Simulation summary

According to r²SCAN, the (001) facet of RhPSe [#198] (t_film = 11.6 Å) has a surface energy of 1.2 J/m2.
According to HSE, the (110) facet of Y3PdZn2 [#123] (t_film = 5.0 Å) (remark: doubtful: it includes the strain energy of another functional's geometry) has a surface energy of 1.2 J/m2.
At the SevenNet-l3i5 (machine-learned potential) level, the (010) facet of Pb2HgO2Cl2 [#12] (t_film = 7.8 Å) shows a surface energy of 0.2 J/m2.
At the HSEsol level, the (001) facet of Zr3CoBi [#11] (t_film = 13.9 Å) (remark: doubtful: it includes the strain energy of another functional's geometry) shows a surface energy of 1.4 J/m2.